Simulation summary

Formula & Space group & Case & Functional & Remark & E$_{vac}$ − E$_{F}$ [eV] \\
\hline
Ag$_{2}$TeI$_{6}$ & - & Sb on the Te site in a sheet, 1 of 4 replaced & EV93 & - & 5.6 \\
(110)-oriented tetragonal MgLa$_{3}$Al$_{2}$ surface & P4/mmm & 5.3 Å thick film & hybrid DFT (HSE06) & - & 2.6 \\
(10$\bar{1}$0)-oriented rhombohedral MgNi$_{4}$Ga$_{3}$ surface & R$\bar{3}$m & 4.7 Å thick film & DFT (LDA) & doubtful: the cells may differ in a second way, such as a distortion that only some of them made, so their differences needn't come from the stated change & 4.0 \\
Pd3CuGa2 & Ibam & (010) surface, 19.7 Å film & DFT (PBEsol) & - & 4.9 \\
(110)-oriented tetragonal W$_{2}$IrRh surface & P4/mmm & 7.7 Å thick film & r2SCAN+SOC & - & 4.8 \\
GeC & P-6m2 & (11-20) surface, 4.8 Å film & DFT (r2SCAN) & - & 4.8 \\
(10$\bar{1}$0)-oriented trigonal Ti$_{2}$Co$_{3}$Ga surface & P$\bar{3}$m1 & 3.5 Å thick film & r2SCAN+rVV10 & doubtful & 4.0 \\
(100)-oriented orthorhombic manganese aluminum surface & Pmma & 14.9 Å thick film & DFT (PBEsol) & - & 4.7 \\
(010)-oriented triclinic Sc$_{5}$SeS$_{5}$ surface & P$\bar{1}$ & 5.5 Å thick film & WC & - & 3.6 \\
PdNi4 & - & (110) film, about 9 Å thick ({100} on the underlying cubic axes), with Fe for the outermost Pd & DFT (PBEsol) & - & 4.9 \\
monoclinic HfSbTe$_{4}$ & C2/m & two-dimensional (2D) nanosheet, 2 layers thick & HSE03 & - & 5.3 \\
(311)-oriented cubic Pd$_{3}$In surface & Pm$\bar{3}$m & 4.8 Å thick film & HISS & - & 4.6 \\
ScAuAg & - & (100) film, about 9 Å thick & hybrid DFT (HSE06) & - & 3.9 \\
Ti2WSi2 & - & (101) film, about 11 Å thick (on the ordered crystal's own axes) & DFT (PBEsol) & - & 4.0 \\
Fe2Co3 & R-3m & (10-11) surface, 4.2 Å film & BEEF-vdW & not the ground state & 4.7 \\
(001)-oriented tetragonal CaMn$_{4}$Ge$_{6}$ surface & I$\bar{4}$2m & 13.1 Å thick film & DFT (PBEsol) & - & 5.0 \\
WReSe$_{3}$S & - & two-dimensional (2D) nanosheet & DFT (r2SCAN) & doubtful & 4.1 \\
PtTeSe$_{4}$ & - & Li on the Pt site in a sheet, x_Li = 12.5% & DFT (PBEsol) & - & 5.2 \\
UCoP2 & P4/nmm & (100) surface, 3.6 Å film & DFT (PBEsol) & - & 4.4 \\
(110)-oriented cubic TiMnPtAl surface & F$\bar{4}$3m & 4.2 Å thick film & hybrid DFT (HSE06) & doubtful & 4.4 \\
(10$\bar{1}$0)-oriented hexagonal VIr$_{3}$ surface & P6$_{3}$/mmc & 9.4 Å thick film & r2SCAN+SOC & - & 5.2 \\
(110)-oriented orthorhombic Y$_{3}$Ni surface & Pnma & 8.3 Å thick film & TASK & - & 2.9 \\
(110)-oriented tetragonal V$_{3}$Mo$_{2}$Ru surface & P4/mmm & 4.3 Å thick film & DFT (r2SCAN) & - & 4.5 \\
(110)-oriented tetragonal Ba$_{4}$Mg$_{5}$La surface & P4/mmm & 11.8 Å thick film & SOGGA & - & 2.5 \\
(10$\bar{1}$0)-oriented hexagonal TaAgS$_{2}$ surface & P6$_{3}$/mmc & 11.4 Å thick film & HISS+SOC & - & 4.5 \\
Y$_{2}$RhNiAl & - & (100)-oriented film, ca. 8 Å thick, in the ordered crystal's own setting, outermost Al sites occupied by Ga & BEEF-vdW & - & 3.6 \\
(11$\bar{2}$0)-oriented rhombohedral Sc$_{4}$NiCu$_{2}$Ga surface & R$\bar{3}$m & 9.1 Å thick film & hybrid DFT (HSE06) & - & 3.6 \\
(100)-oriented tetragonal Ba$_{8}$Ca surface & I4/mmm & 19.1 Å thick film & DFT (PBEsol) & - & 2.4 \\
Zr4ZnGaC2 & P-6m2 & (11-20) surface, 8.2 Å film & r2SCAN+SOC & - & 2.9 \\
(100)-oriented orthorhombic InAu$_{2}$Sb surface & Pmmn & 8.7 Å thick film & DFT (r2SCAN) & - & 4.5 \\
(100)-oriented tetragonal MnPdP surface & P4/nmm & 3.6 Å thick film & DFT (r2SCAN) & doubtful & 4.1 \\
(10$\bar{1}$0)-oriented trigonal Rh$_{2}$Ga$_{2}$Ge surface & P$\bar{3}$m1 & 7.2 Å thick film & N12 & - & 4.2 \\